| Compound | Space group | Theory | Remark | Average DOS within approximately ±0.4 eV of the Fermi level [states/eV per atom] |
|---|---|---|---|---|
| Mg2Sn5 | P4/mbm | r²SCAN-L | doubtful | 0.461 |